Task: estimate the GGA-PBEsol result for MgLuPdAg (F-43m).
Answer: intrinsic resistivity at 300 K 14 μΩ-cm

Task: estimate the GGA-PBEsol result for LaRu$_{2}$BGe$_{2}$ (P4/mmm).
Answer: intrinsic resistivity at 300 K 36 μΩ-cm

Task: estimate the r²SCAN result for WRuNi$_{2}$ (I4/mmm).
Answer: intrinsic resistivity at 300 K 38 μΩ-cm

Task: estimate the GGA-PBEsol result for Ag$_{2}$LaZn$_{3}$ (P6/mmm).
Answer: intrinsic resistivity at 300 K 23 μΩ-cm

Task: estimate the r²SCAN result for ordered SrCdSi$_{0.5}$Ge$_{0.5}$ (P4mm) (at the lattice parameters of Sr$_{2}$Mg$_{2}$SiGe) (remark: doubtful).
Answer: intrinsic resistivity at 300 K 70 μΩ-cm

Q: What does r²SCAN give for LaLuH$_{4}$ (P4/mmm) (1/1 SL)?
A: The intrinsic resistivity at 300 K is 24 μΩ-cm.

Task: estimate the GGA-PBEsol result for WMo$_{5}$N$_{3}$ (P3m1).
Answer: intrinsic resistivity at 300 K 34 μΩ-cm

Q: What does GGA-PBEsol give for ZrTi$_{2}$PtO (I4/mcm)?
A: The intrinsic resistivity at 300 K is 62 μΩ-cm.